Computed values

| formula | space group | system | method | remark | result |
|---|---|---|---|---|---|
| W(CO)6 on an a-HfO2 slab with a surface density of 6.7 F per nm² | - | adsorbed without dissociation, 0.84/nm² | HSE06-D3//r2SCAN+rVV10 | not checked against measurements; one small patch, and a learned potential made the glass; the surface is metastable, as it has a lower form | adsorbate binding energy E_b (more negative = stronger binding) -1.03 eV |
| amorphous indium gallium oxide with an atomic In:Ga ratio of 2:1 | - | O atom (bonded to 3 In and 1 Ga at 2.01 to 2.24 Å), pristine structure from quench run 4 | LAK on r2SCAN geometries | such values missed their lab check; a learned potential made the glass | C_Q (e²qQ/h) of ¹⁷O -2.15 MHz |
| SiO2 | P4_2/mnm, no. 136 | rutile structure, uniaxial tensile stress along [001] | r²SCAN | past the first instability in r2SCAN | strain energy at 17.5% tensile strain 310.6 meV per atom; strain energy at 20% tensile strain 381.4 meV per atom; strain energy at 22.5% tensile strain 453.9 meV per atom; strain energy at 25% tensile strain 527.0 meV per atom; strain energy at 27.5% tensile strain 599.8 meV per atom; strain energy at 30% tensile strain 671.5 meV per atom |
| H3PO4-assisted hydrolysis of the Si–O bond in the SiO2 cluster model Si(OSiH3)2Cl-OSiH3 in aqueous solution | - | extra explicit waters: 3, etchant: 1 M, mechanism: associative | PBE0-D3(BJ)/SMD//B3LYP-D4 | this method missed its lab check | Gibbs free energy of the second intermediate (adduct) relative to the separated reactants at 25 °C 44.9 kJ mol⁻¹; free energy of the third transition state (Si-O bond breaking) with respect to the isolated reactants at 25 °C 59.9 kJ mol⁻¹ |
| GaN(0001) at θ(F) = 0.75 ML with respect to top-layer Ga, with 1.9 × 10¹⁴ HF cm⁻² adsorbed | - | surface unit cell of 1.05 nm² | r2SCAN+rVV10 | a rebuilt layer, which a real surface needn't reach; the polar slab has an unscreened field | Q_Bader (mean) of added H bound to 1 N 0.45 e; d(H-N), mean for added H bonded to 1 N 1.019 angstrom |
| adsorbate-free Si(100) with tilted dimers in a p(2×2) arrangement | - | band of the Si-Si stretch of Si bonded to three C and Si (mixed with the motion of the slab's own bonds; one mode per cell) at the reacting site after the step SiMe3Cl → SiMe3* + Cl*, 1.2 nm² supercell | r2SCAN+rVV10 | not checked against measurements; the product may have lower forms | IR intensity per cell from the dynamic dipole normal to the surface 0.3 km/mol |
| single V adatom on the Ni(111) surface | - | - | transition-state theory on RPBE | the same calculation in r2SCAN+rVV10 missed its lab check on barriers; functionals disagree on its spin; only a scale, as the barrier is under 3 kT | hop frequency per pathway in the easiest direction at 100 °C 2.3e+11 s⁻¹; hop frequency per pathway in the easiest direction at 250 °C 4.7e+11 s⁻¹; hop frequency per pathway in the easiest direction at 400 °C 6.8e+11 s⁻¹ |
| amorphous indium gallium oxide with an atomic In:Ga ratio of 1:5 | - | O atom (neighbours Ga at 1.98 Å (which has 6 O), In at 2.11 Å (5 O), In at 2.12 Å (5 O)), defect-free quenched configuration #7, spectral broadening 1 eV, measured ZnO peak used as the energy calibration standard | r2SCAN with half a core hole | such values missed their lab check; a learned potential made the glass | O K-edge onset energy (σ = 0.25 Mb) 531.38 eV; center of gravity of the O K-edge absorption from 528 to 548 eV 538.66 eV; O K-edge XANES peak energy (peak 1 of 5) 532.5 eV; O K-edge absorption peak energy (2nd of 5 peaks) 536.3 eV; O K-edge XANES peak position (peak 3 of 5) 538.0 eV; O K-edge NEXAFS peak position (4th of 5) 540.7 eV |
| an extra Sn atom in amorphous ZrO2 | - | charge 0, mean over cells' lowest sites | r²SCAN | not checked against measurements; a learned potential made the glass | solution energy referenced to bulk Sn 2.63 eV; E_sol (ref. free Sn atom) -0.50 eV |
| Sb_S defect in a free-standing GaS monolayer | - | - | r2SCAN+rVV10 | - | thermodynamically stable charge state with the Fermi level at mid-gap -1 e |
| one Sc-for-Al substitution 4.0 Å deep in Al3Ta(110) with Al termination | - | - | r2SCAN+rVV10 on rescaled rev-vdW-DF2 geometries | the same calculation in rev-vdW-DF2 missed its lab check on pure metals | substitution energy E_sub (Sc on the Al site, elemental solid reference states) 0.83 eV |
| reaction MoCp2Cl2* + BH2* → MoCp2Cl* + BH2Cl* on Mo(110) | - | - | optB88-vdW//rev-vdW-DF2 | the same calculation in rev-vdW-DF2 missed its lab check; further bonds break past the saddle | barrier height from the separately adsorbed reactants 1.05 eV |